Computed values

monoclinic BaScAsO₅ (C2/c, No. 15), neutral Ba interstitial, relative to the pure elements, supercell of 32 atoms by MACE-MPA-0 (machine-learned potential) => defect formation enthalpy ΔHf 0.6 eV
monoclinic TiSn₃S₄Te₄ (C2/m, No. 12), neutral Te interstitial, relative to the pure elements, supercell of 36 atoms by r²SCAN+D3(BJ) => defect formation enthalpy ΔHf 1.4 eV
rhombohedral Co₃AuSb₁₂ (R-3, No. 148), neutral Co antisite on the Sb site (next to 1 Au, 1 Co and 2 Sb), relative to the pure elements, supercell of 32 atoms by MACE-MPA-0 (machine-learned potential) => defect formation enthalpy ΔHf 2.4 eV
Ti3Ir2Ge3 (P-62m), neutral Ge vacancy, 24-atom cell, from the pure elements by HSE06 (remark: doubtful: it includes the strain energy of another functional's geometry) => defect formation enthalpy ΔHf 2.5 eV
trigonal PbSnS₂ (P3m1, No. 156), neutral vacancy on the S sublattice (next to 3 Pb), relative to the pure elements, supercell of 36 atoms by r²SCAN+rVV10 => defect formation enthalpy ΔHf 2.3 eV
rhombohedral Ga₃Al₅P₇As (R3m, No. 160), neutral vacancy on the Ga sublattice (site 2 of 3), relative to the pure elements, supercell of 48 atoms by r2SCAN => defect formation enthalpy ΔHf 5.1 eV
Ti5Ir3 (P63/mcm), neutral H interstitial, 32-atom cell, from the pure elements by MACE-MPA-0 (machine-learned potential) => defect formation enthalpy ΔHf -0.7 eV
Zr2O (P-3m1), neutral O interstitial, 27-atom cell, O-rich by SevenNet-l3i5 (machine-learned potential) (remark: doubtful: it relaxed to a cell whose proportions differ from the given one's by over 8%) => defect formation enthalpy ΔHf -4.1 eV
L12 Fe₃Ni, neutral vacancy on the Fe sublattice, 32-atom cell, Ni-rich growth conditions by PBEsol => defect formation enthalpy ΔHf 2.0 eV
monoclinic La₃AuAl₃ (C2/m, No. 12), neutral vacancy on the La sublattice (next to 5 Al, 4 Au and 2 La), relative to the pure elements, supercell of 42 atoms by MACE-MPA-0 (machine-learned potential) => defect formation enthalpy ΔHf 2.6 eV
Zr₂TaS₆, neutral vacancy on the Zr sublattice in a sheet, relative to the pure elements, supercell of 27 atoms by HSE06 (remark: doubtful: it includes the strain energy of another functional's geometry) => defect formation enthalpy ΔHf 6.5 eV
tetragonal La₄Cu₄O₄SSe₃ (P4mm, No. 99), neutral vacancy on the O sublattice, relative to the pure elements, supercell of 32 atoms by HSE06 (remark: doubtful: it includes the strain energy of another functional's geometry) => defect formation enthalpy ΔHf 6.3 eV
tetragonal dilithium peroxide (P4₂/mnm, No. 136), neutral vacancy on the O sublattice, 32-atom cell, Li-rich growth conditions by HSE06 (remark: doubtful: it includes the strain energy of another functional's geometry) => defect formation enthalpy ΔHf -2.1 eV
triclinic Zr₃TiN₄ (P-1, No. 2), neutral Zr antisite on the Ti site, relative to the pure elements, supercell of 32 atoms by r2SCAN => defect formation enthalpy ΔHf -0.2 eV
trigonal WMoAl₁₀ (P312, No. 149), neutral vacancy on the Al sublattice (site 2 of 5), relative to the pure elements, supercell of 36 atoms by MACE-MPA-0 (machine-learned potential) => defect formation enthalpy ΔHf 1.6 eV
trigonal Hf₄ZrSSe₉ (P3m1, No. 156), neutral Zr antisite on the Hf site (site 3 of 4), relative to the pure elements, supercell of 45 atoms by rVV10 => defect formation enthalpy ΔHf -0.1 eV